{"formula": "orthorhombic Ag2GeTe2S", "sg": "Cmc21, no. 36", "xc": "the study of doping limits (r2SCAN, against HSE06's band edges)", "p-type Fermi level limit above E_v [eV]": -0.04}
{"formula": "orthorhombic Bi2SeS2", "sg": "Pnma, no. 62", "xc": "the study of doping limits (r2SCAN+rVV10, against HSE06's band edges)", "p-type Fermi level limit above E_v [eV]": 0.41, "n-type doping limit below the conduction band minimum [eV]": 0.10, "larger of the doping-limit offsets E_C − E_lim(n) and E_lim(p) − E_V [eV]": 0.41}